Calculated properties

adsorbed H$_{2}$O + adsorbed I → adsorbed HI + adsorbed OH on Al-terminated Ni$_{2}$Al$_{3}$(10$\bar{1}$1); RPBE//rev-vdW-DF2 (remark: not checked against measurements); reaction energy relative to isolated adsorbed species, without coadsorbate interactions 0.74 eV
the reaction Ti(cyclo[CCHCHCHCH])(CH3)2(Cp)* → Ti(CH3)2(Cp)* + cyclo[CCHCHCHCH]* on Si-terminated TiSi(210) (axes b < c < a); optB88-vdW//rev-vdW-DF2 (remark: this method puts whole depositions too far uphill; an adsorbate's ring lies on the surface, and has nearly left its metal); reaction energy relative to isolated adsorbed species, without coadsorbate interactions -0.66 eV
heavily doped ZnSe (F-43m) with 1.56% substitution of Zn by In ([In] = 3.4×10²⁰ cm⁻³), without spin-orbit coupling, periodic arrangement of neutral dopant atoms, undoped bulk r2SCAN cell dimensions; LAK on r2SCAN geometries (remark: the same calculation in HSE06 missed its lab check; its carriers are neither clearly free nor bound); calculated doping-induced band gap change between the host-like band edges -0.072 eV
baddeleyite-type hafnium dioxide, niobium substituting for hafnium, charge 0, spin 1/2, about C1 symmetry, nucleus: O with 1 Nb at 2.16 Å and 3 Hf at 2.16 to 2.26 Å, 2.16 Å from the atom with the most spin; r2SCAN on HSE06 geometries (remark: in a test radical the isotropic part was over 25% off the all-electron value); ¹⁷O hyperfine coupling (A$_{xx}$ + A$_{yy}$ + A$_{zz}$)/3 -1.67 MHz; A$_{dip}$(¹⁷O) (A∥ = A$_{iso}$ + 2A_dip) -3.75 MHz
Ag-doped Σ13 (31$\bar{4}$0)[0001] symmetric tilt grain boundary in hcp Ru, Ru-site substitution at the site of greatest compression, GB area per solute 0.83 nm²; DFT (r2SCAN) (remark: this method missed its lab check); E$_{seg}$ relative to a substitutional site in bulk Ru (negative if bound) -0.12 eV
the aqueous cleavage of the Ge-O bond of Ge(OH)3-OGe(OH)3 (a cluster model of GeO2) by oxalic acid, 3 further explicit waters, etchant at 1 mol/L, an alternative to the lowest path found, associative path; PBE0-D3(BJ)/SMD//B3LYP-D4 (remark: this method missed its lab check); free energy of activation ΔG$_{act}$ (25 °C, max. rise from reactants or any prior minimum) 49.3 kJ/mol
hydroxylated α-cristobalite SiO$_{2}$(101) (single silanols, 4.9 OH/nm²), loss peak (mostly the O-H stretch of weakly hydrogen-bonded OH bonded to Si; the lower in wavenumber of 2 such) in the infrared difference spectrum (after less before, reacting groups only, field normal to the surface, 20 cm-1 line width) of the step O-H* + InMe3 → O-InMe2* + CH4, 1.6 nm² per periodic cell; r2SCAN+rVV10 (remark: not checked against measurements; the product may have lower forms); I$_{IR}$ lost per cell (one line of equal height) 18 km/mol
diamond-cubic germanium (Fd$\bar{3}$m), substitutional boron complexed with substitutional nitrogen, net magnetization 2 μB (q = -2), 1 μB (q = -3); DFT (r2SCAN) (remark: one charge is never the lowest (negative U); the spin is unsure; a lower electronic state was found; it has rearranged away from the named sites; the pair isn't bound at some charges; one charge would lose its carrier to a band; such energies were too low in their lab check); vertical photoionization energy for electron emission from charge state -3 0.06 eV; vertical emission energy for recombination of a valence band hole with the defect in charge state -3 0.38 eV
gaseous NbCl4(NHtBu), name: (tert-butylamido)tetrachloroniobium; B2GP-PLYP-D3(BJ)//ωB97X-D3(BJ) (remark: not checked against measurements); vertical ionization potential 9.88 eV; vertical electron affinity (VEA) 2.12 eV; adiabatic EA 2.67 eV; vertical detachment energy of the anion 2.91 eV
amorphous oxide of In and Ga in the atomic ratio 1:5, O atom (bonded to 3 Ga at 1.81 to 1.99 Å), quenched, defect-free, sample ID 4; r2SCAN with semicore states (remark: such values missed their lab check; a learned potential made the glass; the sign means little, as η is near 1); C_Q (e²qQ/h) of ¹⁷O 5.50 MHz
aqueous conversion of [Fe(C3H2O4)2(H2O)2]²⁻ (octahedral, quintet, ligand bound by 4 carboxyl O) to [Fe(C3H2O4)2]²⁻ (tetrahedral, quintet, ligand bound by 4 carboxyl O), balanced by liquid water; ligand, in any protonation state: malonate; LC-ωPBE-D3(BJ)/SMD//B3LYP-D4 with no outer waters (remark: not checked against measurements); standard free energy change ΔG° at 25 °C 5.9 kJ/mol
the reaction Zr(MeCp)* → Zr(cyclo[C(CH3)CHCCHCH])* + H* on Al-terminated D023-ZrAl3(110); optB88-vdW//rev-vdW-DF2 (remark: the same calculation in rev-vdW-DF2 missed its lab check); activation energy from the adsorbed reactant 1.86 eV
clean ($\bar{1}$11) face of ZrO$_{2}$ in the monoclinic phase, O atom (in C12H10Co2O6; bonded to C, and to Zr of the surface; O-C 1.15 Å, O-surface Zr 2.55 Å) of reacted dicobalt hexacarbonyl tert-butylacetylene (rearranged), 0.75 nm⁻² coverage; r2SCAN ΔSCF on r2SCAN+rVV10 geometries (remark: not checked against measurements; other products may be lower); initial-state part of the O 1s shift (relative to O bonded to C in gaseous CCTBA) 1.00 eV
gas-phase dissociative electron attachment e⁻ + Mg(OH)(Me-amd) → Mg(Me-amd)⁻ + OH, Me-amd: N,N'-dimethylacetamidinato; CCSD(T)//ωB97X-D3(BJ) (remark: not checked against measurements); 0 K thermochemical limit for the reaction 4.43 eV
antiferrodistortive strontium titanium oxide, aluminum substituting for titanium complexed with niobium substituting for titanium, charge 0, atom: Al with 6 O at 1.92 to 1.93 Å, part of the defect; r2SCAN ΔSCF (remark: such values missed their lab check, which had only other elements); ΔE$_{B}$(Al 2p) relative to Al_Ti (q = -1) 0.01 eV; initial-state term of ΔE$_{B}$(Al 2p) (reference: Al on the Ti site, defect charge -1) -0.01 eV; final-state screening term in ΔE$_{B}$(Al 2p) relative to Al_Ti(q = -1) 0.02 eV
orthorhombic NiSi (nickel monosilicide) (Pnma), interstitial iodine ($\mathrm{I_{i}}$) diffusion, in its equilibrium configuration I kicks out a host Si atom and occupies its site; DFT (r2SCAN) (remark: not checked against measurements; the lowest interstitial has a host atom off its site, which may take a high barrier to reach; the small cell strains the interstitial, raising its energy; the small cell strains the saddle, raising its energy); classical energy barrier to three-dimensional migration (no ZPE) 2.40 eV; 3D migration energy barrier E$_{m}$ with zero-point correction 2.39 eV